DFT results

Calculations on copper gallium oxide (CuGaO₂) (R3m, rhombohedral) (-3% biaxial strain in the (0001) plane) with MACE-MPA-0 (machine-learned potential) yield an elastic strain energy of 13.33 meV per atom and an average in-plane stress (σxx + σyy)/2 (tensile > 0) of -4.984 GPa.
Calculations on Mo₁₂Pt₂AgAl (P2/m, monoclinic) (-2% biaxial strain in the (010) plane) with MACE-MPA-0 (machine-learned potential) yield an elastic strain energy of 19.38 meV per atom and an average in-plane stress (σxx + σyy)/2 (tensile > 0) of -10.33 GPa.